formula & space group & case & method & enthalpy relative to the Cmmm structure [meV/atom] \\
\hline
RhCu & R-3m & pressure: 12 GPa & PET-OMAD-S (machine-learned potential) & -103.4 \\